Formula & Symmetry & Case & Theory & Electron work function [eV] \\
\hline
LaCuZn2 & Cmcm & (001) surface, ending in half a plane of Zn over LaCu & r2SCAN meta-GGA & 3.30 \\
CuNiSb$_{2}$ & P-3m1 & (0001)-oriented surface, Sb-terminated, with Ni beneath & r2SCAN meta-GGA & 4.57 \\
BaCu2Sb2 & I4/mmm & (101) surface, ending in half a plane of Ba over Cu, Sb and Cu & r2SCAN meta-GGA & 3.45 \\
Ni$_{2}$LaP$_{2}$ & I4/mmm & (101)-oriented surface, P-terminated, with Ni beneath & r2SCAN meta-GGA & 4.52 \\